Computed values

r²SCAN run on La2PtAl [R3m] finished: average DOS within approximately ±0.4 eV of the Fermi level = 0.719 states/eV per atom
r²SCAN run on La2BiTe [R-3m] finished: unit-cell edge length a = 4.658 Å, lattice constant c = 22.75 Å
SG4 run on Pd2O3 [Cmmm], neutral C interstitial defect, in the palladium-rich limit, using a cell of 30 atoms (remark: doubtful: it includes the strain energy of another functional's geometry) finished: E_form = 1.60 eV
r²SCAN run on Ti3Ta3C4Si2 [P-3m1], neutral C vacancy (site 2 of 2), 48-atom cell, from the pure elements finished: E_form = 2.38 eV